formula & system & method & remark & free-hole-to-acceptor ratio p/N$_{A}$ \\
\hline
SiGe (F-43m) with a substitutional indium concentration of 1.5×10²¹ cm⁻³ (6.25% of the germanium sublattice) & ordered alloy, periodic array of neutral dopants, at the undoped r2SCAN lattice, no spin-orbit coupling & LAK on r2SCAN geometries & not checked against measurements & 1 \\